| compound | symmetry | case | functional | remark | result | experiment |
|---|---|---|---|---|---|---|
| Cs₆Te₂SeS | P3 | - | r²SCAN+SOC | - | calculated smallest valence-to-conduction band gap at the same k-point 1.905 eV | - |
| MoRh₂Al | P4/mmm | - | OFR2 | - | density of states within about 0.2 eV of the Fermi energy 0.370 states/eV per atom; Fermi-surface average of v_F 5.317 10⁵ m/s | - |
| YInSSe | R3m | - | GGA-PBEsol | - | hole eff. mass (directional harmonic avg.) 0.266 m0 | - |
| Ca₃FeCu₂O₆ | C2/m | - | DFT-LDA | doubtful: it includes the strain energy of another functional's geometry | formation enthalpy -2.2 eV/atom | - |
| LiNbO3-type MgTiO₃ | - | -0.5% uniaxial strain along [0001] | HSE | - | calculated band gap 5.0 eV | unstrained MgTiO3 (geikielite, R-3): band gap = 3.7 eV |
| Co₅Pt | Cmmm | - | r²SCAN | - | magnetization M 1.7 μB per atom | - |
| RuNi3Al4 | Im-3m | - | HSE | - | density of states within about 0.2 eV of the Fermi energy 0.323 states/eV per atom | - |
| YAg₂GaS₄ | I4̄ | - | GGA-PBEsol | - | average electron effective mass 0.29 m0 | - |
| ScCu4Cd | F-43m | +2.4% biaxial strain in the (110) plane | PET-MAD-S 1.6 (machine-learned potential) | - | V/N 15 Å³/atom | - |
| BaCaS₂ | R3̄m | - | RPA@r²SCAN | - | formation enthalpy -2.5 eV/atom | - |
| FePdNi | I4mm | - | r²SCAN | - | magnetization M 1.4 μB per atom | - |
| Ti₃GaC | Pm3̄m | - | r²SCAN | - | formation enthalpy -0.7 eV/atom | - |
| Ba2Zn2SiIn | P-6m2 | - | MACE-MPA-0 (machine-learned potential) | - | V/N 31 Å³/atom | - |
| SrMgAl₄ | P6/mmm | +2% uniaxial strain along [11-20] | PET-MAD-S 1.6 (machine-learned potential) | - | V/N 23 Å³/atom | - |
| In3GaAlSb5 | R3m | - | GGA-PBEsol | - | frequency of the lowest Γ-point optical mode (negative values denote imaginary frequencies) 26.57 cm^-1 | - |
| Ba2Au2AsP | Amm2 | - | PET-OMat-S (machine-learned potential) | - | V/N 27 Å³/atom | - |
| B2 RhAl | - | +1% biaxial strain in the (111) plane | r²SCAN | without LO-TO splitting | highest optical phonon frequency at Γ 298 cm^-1 | - |
| CsYSe₂ | P3̄m1 | - | LDA+SOC | - | hole eff. mass (directional harmonic avg.) 0.400 m0 | - |
| ZrVGe | I4/mmm | - | r²SCAN | - | density of states within about 0.4 eV of the Fermi energy 0.577 states/eV per atom | - |
| CdGaSbTe | R3m | +1.5% biaxial strain in the (0001) plane | r²SCAN | - | strain component in the direction normal to (0001) -0.828 % | - |
| Sr2Ni3AuZn4 | Amm2 | - | MACE-MPA-0 (machine-learned potential) | - | bulk modulus B_0 65 GPa | - |
| InB₂N₃ | P3m1 | - | SevenNet-l3i5 (machine-learned potential) | - | formation enthalpy -0.1 eV/atom | - |
| V5RuGe2 | P-4m2 | - | r²SCAN | - | unit-cell edge length a 4.706 Å; lattice parameter c 4.758 Å; density 7.897 g cm⁻³; average nearest-neighbor distance 2.420 Å | - |
| CuAu-ordered CuGaS₂ | - | on the lattice of CuAlS2 | r²SCAN | - | average nearest-neighbor distance 2.275 Å; average nearest-neighbor distance at the 4-coordinate Ga site 2.294 Å | - |
| Y₃Fe₂In | P4/mmm | - | GGA-PBEsol | - | calculated band gap 0.0 eV | - |
| SrCaZn | P4/nmm | - | r²SCAN | - | formation enthalpy -0.1 eV/atom | - |
| ScV₂B₆ | P6/mmm | - | PET-OMat-S (machine-learned potential) | - | VRH shear modulus G 221.7 GPa; Hill-averaged Young's modulus 510.2 GPa; elastic constant C11 603.1 GPa; elastic constant C12 79.83 GPa; elastic constant C13 116.6 GPa; elastic constant C33 390.5 GPa | - |
| NbAgCoNi₃ | R3m | - | RPA@PBEsol | doubtful: it includes the strain energy of another functional's geometry | mixing energy relative to NbAgCo₄ and NbAgNi₄ in the F4̄3m structure -0.764 meV per atom | - |
| Cs2HfBr4I2 | I4/mmm | - | GGA-PBEsol | - | transverse wave speed c_T in a polycrystalline solid 1.099 km/s; elastic Debye temperature θ_D 108.4 K | - |
| Z phase (TaCrN) | - | +1% biaxial strain in the (100) plane | PBEsol+DMFT | - | calculated band gap 0.0 eV | - |
| Sr₄S₃O | C2/m | - | r²SCAN | - | density 3.865 g cm⁻³; average nearest-neighbor distance 2.834 Å; unit-cell edge length a 15.79 Å; unit-cell parameter b 3.999 Å; lattice parameter c 6.998 Å; conventional-cell β 115.9 deg | - |
| TiFe₄Pd | F4̄3m | - | EAM (force field) | - | polycrystalline longitudinal sound velocity 6.110 km/s; transverse wave speed c_T in a polycrystalline solid 3.158 km/s; elastic Debye temperature θ_D 446.9 K | - |